DFT results

According to r²SCAN, SnPd$_5$Hf (P4/mmm) has a number of 5p electrons per tin atom in filled states of 2.7 and a band center ε_5p − E$_F$ of occupied Sn states of -3.72 eV.